First-principles data

Formula	Method	Remark	Result
BiRu on amorphous HfO2	r2SCAN	a learned potential made the glass	work function of the separated electrode 4.022 eV; work of separation with slabs frozen at the interface geometry 0.154 J m-2
AlGaAs₂(100) [zincblende (110)] covered by InGaP₂(112) [zincblende (110)], lattice match 3	r²SCAN+rVV10	-	work of separation W_sep 1.96 J m-2; shortest cross-interface distance d_min 2.36 Å; interface dipole energy 0.02 eV